First-principles data

Calculations on the (10-11) surface plane of CaMn2P2 (P-3m1) (terminated by Mn over P, from the bulk band edges) with r²SCAN yield an ionization potential of 3.8 eV.